First-principles data

1. zircon-type hafnium(IV) silicate, complex of hydrogen at an interstitial site and aluminum substituting for silicon (Hᵢ–Al(Si)), charge +1, spin 1/2, about C1 symmetry, nucleus: O with 1 Al at 1.81 Å and 2 Hf at 2.20 to 2.33 Å, with the most spin: hybrid DFT (HSE06) Np↑ − Np↓ in the atom's PAW sphere 0.667 electrons
2. clean Co(0001), ordered monolayer of the phosphonic acid C18H39O3P (R-PO(OH)2 → RPO3H* + ½ H2, R = octadecyl), 3.17 molecules per square nanometre, with 1 in the computational cell: optB88-vdW on rev-vdW-DF2 geometries (remark: not checked against measurements; uncertain by about 0.2 μB) Δμ_spin of the ferromagnetic slab (coated − uncoated) 0.1 μB per molecule
3. hydroxylated monoclinic HfO2(001), with 7.6 bridging OH per nm², then modified (added HF: 0.9 per nm²), recoil ejection of HfF from the surface, kick along the outward normal to the group HfF as a whole, which has 6 Hf-O bonds to the surface and whose Hf lies 1.90 Å below the highest atom, 1.06 nm² cell at 0 K, one trajectory after a recoil of 18.02 eV, the departing fragment being the kicked atoms with any ligands that hung on them, less any that have broken away: r2SCAN molecular dynamics (remark: may be off, as the trajectory didn't conserve energy well) force opposing the fragment's departure at 115.82 fs 0.63 eV/Å, force opposing the fragment's departure at 140.09 fs 0.75 eV/Å, force opposing the fragment's departure at 163.88 fs 0.95 eV/Å, force opposing the fragment's departure at 188.2 fs 0.93 eV/Å, force opposing the fragment's departure at 215.06 fs -0.02 eV/Å, force opposing the fragment's departure at 243.98 fs 1.54 eV/Å
4. reaction HCl* → Cl* + H* on Si-terminated MnP-type RhSi(011) (axes b < a < c) precovered with 8.8 Cl per nm², lateral cell area: 1.58 nm²: r2SCAN+rVV10//rev-vdW-DF2 (remark: not checked against measurements) reaction energy with each species adsorbed separately -0.66 eV
5. low-density a-InGaZnO₄ model with ρ = 5.24 g·cm⁻³, Ga atom (neighbours O at 1.81, 1.87 and 1.87 Å; nearest metal Ga at 2.92 Å; 2.26 Å from the defect) with the most spin in its sphere at an O vacancy holding one H (charge 0; as H on metal; the missing O was bonded to 2 Ga and 1 Zn; nearest metals Ga at 1.7 Å, Zn at 2.0 Å, Ga at 2.3 Å, Zn at 3.0 Å and Zn at 3.4 Å): DFT (r2SCAN) (remark: not checked against measurements; a learned potential made the glass; it may ionize in a larger cell; this method's Ga and In couplings were 30 to 70% too small in two measured radicals; the isotropic part lacks core polarization; this form is never the stable one in HSE06) isotropic ⁶⁹Ga hyperfine interaction A_iso 980 MHz, principal hyperfine parameter Aii(⁶⁹Ga), smallest by absolute value 928 MHz, intermediate-magnitude ⁶⁹Ga A-tensor principal component 930 MHz, largest-magnitude principal value of the ⁶⁹Ga hyperfine tensor 1082 MHz
6. oxygen vacancy near the SiO₂/Si(111) interface, 1.9 Å inside amorphous SiO₂ from interface 1, site with 2 bonds to Si, EF set at EV of Si, exchange with O₂ molecules: hybrid DFT (HSE06) (remark: one site in one model; not checked against measurements) defect formation energy in charge state 0 5.00 eV
7. N on O's site with added H near the interface of amorphous SiO2 on amorphous InGaZnO4, 6.3 Å into the amorphous InGaZnO4 from interface 2: HISS (remark: one site in one model; includes a wider rearrangement of the stack; an unsure charge correction; the passivant doesn't stay bonded at the defect; not checked against measurements) detachment energy of hydrogen as a free atom, with the charge state staying at +3 3.62 eV
8. O-doped 2H-MoSe₂ (P63/mmc, 6.25% of Se sites substituted, 2.0×10²¹ cm⁻³), layered bulk, periodic dopants (q = 0), undoped r2SCAN+rVV10 cell, w/o SOC: r2SCAN on r2SCAN+rVV10 geometries (remark: not checked against measurements) impurity scattering potential for electrons (rms matrix element times cell volume) at q = 1.10 Å⁻¹ and 0.03 eV from the conduction band edge 27 eV Å³
9. bare tetragonal SrTiO3(001), SrO-ended, ordered monolayer of the carboxylic acid C11H5F17O2 (R-COOH → RCOO* + H*, R = 1H,1H,2H,2H-perfluorodecyl, H* on a surface anion), 1.65 molecules per square nanometre, with 1 in the computational cell: rev-vdW-DF2 (remark: this kind of calculation missed its lab check) ML thickness (top atom of uncoated substrate to top atom of film, leaving out H) 8.6 Å
10. hydroxylated wurtzite ZnO(0001), with 5.6 bridging OH per nm², surface Zn atom (bonded to 4 O; 1.3 Å below the adsorbate-free surface's top heavy atom; one of 3 alike) beside reacted AlEt3 (split into C4H10Al (on O) and C2H5 (on Zn)), coverage 0.92 per nm²: HSE06 ΔSCF on r2SCAN+rVV10 geometries (remark: its lab check passed, but had no case like this; the slab has an unscreened polarization field; the slab's own field lowers the top's lines by roughly 0.2 eV against the substrate's; other products may be lower) XPS chemical shift of Zn 2p3/2 from the substrate component 0.43 eV
11. amorphous ZnSnO3, reaction Sn-O + H2 → Sn-H + H-O of one molecule with one Sn-O bond, at one 2.11 Å bond picked for a low transition state, with the attacked Sn bonded to 6 O, and the leaving O to 1 Zn and 2 Sn at angles of 116° and 133° to the bond: rev-vdW-DF2 on r2SCAN+rVV10 geometries (remark: the same calculation in r2SCAN+rVV10 missed its lab check on reaction energies; a learned potential made the glass; other bonds change too; the search is unsure in glasses with a metal; reducing the cations instead may be far more favourable; the molecule falls apart with no barrier; includes a lasting rearrangement of the glass) reaction energy ΔE referenced to the isolated molecule and the bare glass, negative if favorable 0.40 eV
12. aluminium nitride (space group P6₃mc), struck Al lattice atom, hexagonal wurtzite lattice, struck atom bound to 4 nitrogen atoms, cell of 192 atoms at 0 K, a single 88.7 eV recoil in the [-0.73 1 -0.27 -0.28] direction, 43° from heading straight for a bonded atom, initial line of flight missing the nitrogen atom 3.5 Å ahead by 1.0 Å: PBEsol on r2SCAN geometries (remark: not checked against measurements) maximum potential energy along the trajectory relative to the perfect crystal 60.22 eV